First-principles data

ωB97X-D3(BJ) predicts that the gas-phase oxidative addition TaHCp2 + CH3OH → TaH2(CH3O)Cp2 (remark: the path may end in a higher isomer of the product) has a distance in the product between the formerly bonded O and H atoms of 3.49 Å, an O–H Mayer bond order in the product (broken bond) of 0.00, a new Ta–O bond length in the product of 2.02 Å, a Mayer bond order of the new Ta-O bond in the product of 0.90, a new Ta–H bond length in the product of 1.73 Å and a Mayer bond order of the new Ta-H bond in the product of 0.86.
ωB97X-D3(BJ) gives the transition state of the gas-phase oxidative addition IrCp + CH3OH → IrH(CH3O)Cp (singlet path) a distance between the O and H atoms of the bond being broken of 1.18 Å, a Mayer bond order of the breaking O–H bond of 0.48, an Ir-O distance (forming bond) of 2.06 Å, an Ir–O Mayer bond order (forming bond) of 0.46, an Ir-H distance (forming bond) of 1.74 Å and an Ir–H Mayer bond order (forming bond) of 0.53.
ωB97X-D3(BJ) predicts that the transition state for gas-phase oxidative addition of CH3OH to RhH(CO)3 to give RhH2(CH3O)(CO)3 (on the singlet surface) has a distance between the O and H atoms of the bond being broken of 1.48 Å, a Mayer bond order of the breaking O–H bond of 0.27, a Rh-O distance (forming bond) of 2.10 Å, a Rh–O Mayer bond order (forming bond) of 0.52, a Rh-H distance (forming bond) of 1.59 Å and a Rh–H Mayer bond order (forming bond) of 0.63.
ωB97X-D3(BJ) gives the transition state of the gas-phase oxidative addition Ru(cymene) + CH3OH → RuH(cymene)(CH3O) (singlet path; cymene: p-cymene) a distance between the O and H atoms of the bond being broken of 1.19 Å, a Mayer bond order of the breaking O–H bond of 0.51, a Ru-O distance (forming bond) of 2.17 Å, a Ru–O Mayer bond order (forming bond) of 0.34, a Ru-H distance (forming bond) of 1.74 Å and a Ru–H Mayer bond order (forming bond) of 0.47.
ωB97X-D3(BJ) predicts that the transition state of the gas-phase oxidative addition Rh(MeCp) + CH3OH → RhH(CH3O)(MeCp) (on the singlet surface) has a distance between the O and H atoms of the bond being broken of 1.30 Å, a Mayer bond order of the breaking O–H bond of 0.41, a Rh-O distance (forming bond) of 2.10 Å, a Rh–O Mayer bond order (forming bond) of 0.38, a Rh-H distance (forming bond) of 1.63 Å and a Rh–H Mayer bond order (forming bond) of 0.56.
ωB97X-D3(BJ) predicts that the transition state of the gas-phase oxidative addition Mo(EtCp)2 + CH3OH → MoH(CH3O)(EtCp)2 (along the triplet reaction coordinate) has a distance between the O and H atoms of the bond being broken of 1.61 Å, a Mayer bond order of the breaking O–H bond of 0.17, a Mo-O distance (forming bond) of 2.60 Å, a Mo–O Mayer bond order (forming bond) of 0.31, a Mo-H distance (forming bond) of 1.69 Å and a Mo–H Mayer bond order (forming bond) of 0.69.